* HgBr (space group I4/mmm): HSEsol average electron effective mass 0.36 mₑ